crystal & space group & theory & electronic DOS in a window of about ±0.2 eV centered on the Fermi energy [states/eV per atom] & average v$_F$ [10⁵ m/s] \\
\hline
Zr2CN & R-3m & r2SCAN & 0.236 & 8.647 \\